Computed values

Q: What does HSE06@PBE give for a (1 0 0)-oriented ferroelectric sodium nitrite surface (3.5 Å film)?
A: The E_vac − E_CBM is 2.24 eV.